Simulation summary

PBEsol run on CuVOTe [P4/nmm] finished: ΔHf = -0.81 eV atom⁻¹
LDA (VWN) run on AgF, sheet finished: N(E) within ~0.2 eV of EF = 0.442 states/eV per atom
CHGNet 0.3.0 (machine-learned potential) run on IrCu2 [P-3m1], ε_biax = -3% in the (0001) plane finished: wavenumber of the lowest-lying optical phonon at the Brillouin zone centre (negative if imaginary) = 68.84 1/cm
PET-OMat-S+D3(BJ) (machine-learned potential) run on InScAlN3 [P21] finished: volume per atom = 13.2 Å3/atom
SevenNet-l3i5 (machine-learned potential) run on SrCaRu2O6 [Imm2], -1% uniaxial strain along [100] finished: volume per atom = 12.2 Å3/atom
optB86b-vdW run on RuCoH3 [Cmcm], cell parameters taken from ZrCoH3 finished: calculated bandgap energy = 0.00 eV
PBEsol run on GeSiCSn [Pmm2], at 15 GPa finished: longest C bond length in the first coordination shell = 1.833 angstrom, relative volume variation = -12.15 %
GW (G₀W₀@LDA) run on SnSi3 [P-4m2], ε_biax = +3% in the (001) plane finished: calculated minimum direct band gap = 0.571 eV
SCAN run on Ag2B [P42/mnm] finished: N(E) within ~0.2 eV of EF = 0.346 states/eV per atom
PBEsol run on HfGeSi2O8 [P3m1] finished: average electron effective mass = 0.67 m₀
PBE run on Al3B5C [Amm2], ε_biax = +1.5% in the (001) plane finished: longest Al bond length in the first coordination shell = 2.502 angstrom, strain perpendicular to the (001) plane = -0.388 %
RPBE run on Y2GeSiO7 [Cm] (remark: doubtful) finished: directionally averaged hole effective mass (harmonic mean) = 3.211 m₀
PET-MAD-S 1.6 (machine-learned potential) run on Ti2CO2 [I-4m2], ε_[100] = +3%, uniaxial finished: strain energy Es = 5.795 meV/atom, tension-positive uniaxial stress = 4.700 GPa
HSE03 run on TiSn2SSe5 [P3m1], +3% uniaxial strain along [11-20] finished: calculated bandgap energy = 0.54 eV
PBE+D3(BJ) run on SO6I2 [C2/c] finished: lattice parameter a = 15.31 angstrom, lattice constant b = 4.715 angstrom, lattice constant c = 9.953 angstrom, ρ = 4.235 g/cm³, average nearest-neighbor distance = 1.720 angstrom, ∠(a, c) of the conventional cell = 123.6 °
PBE run on MgCdTi4O8 [F-43m] (remark: doubtful: it includes the strain energy of another functional's geometry) finished: ΔHf = -2.55 eV atom⁻¹
PBE run on WO3 [Im-3] (remark: doubtful) finished: average electron effective mass = 0.24 m₀; vs measured: WO3 (P21/c): electron mass = 0.9 m_e (298 K, approximate value)
PBEsol run on TiV2NbS8 [Pm] finished: total magnetic moment per atom = 0.10 μB/atom
PBE+U run on LiMn2F6 [P321] finished: total magnetic moment per atom = 1.00 μB/atom
PET-OMAD-S (machine-learned potential) run on InAlN2 [P3m1] finished: polycrystalline shear modulus in the Voigt-Reuss-Hill approximation = 70.97 GPa, polycrystalline Young's modulus (Hill) = 185.4 GPa, elastic stiffness constant C11 = 253.0 GPa, elastic stiffness constant C12 = 115.0 GPa, elastic stiffness constant C13 = 94.17 GPa, elastic stiffness constant C33 = 325.1 GPa
LAK run on InS, sheet, on the lattice of InSe finished: CBM depth below vacuum = 5.01 eV
r²SCAN+D3(BJ) run on InAlNSb [P3m1] (remark: doubtful) finished: average Fermi velocity = 5.192 10⁵ m/s
PBE0@PBE run on Cd5HgS6 [P3m1] finished: calculated bandgap energy = 2.26 eV
SevenNet-l3i5 (machine-learned potential) run on Cs2AuBiBr6 [P4/mmm] finished: bulk modulus B = 19 GPa